Compound; Symmetry; Case; Method; Result
Cu₄SbAs; P4mm; P replacing As, under +2.25% of biaxial strain in the (001) plane, 1 in 4; PBE; N(E) within ~0.4 eV of EF 0.327 states/eV per atom
GaAlS₂Te; Imm2; I replacing Te (next to 2 Ga), 1 in 6; MACE-MPA-0 (machine-learned potential); ΔE_sub 0.45 eV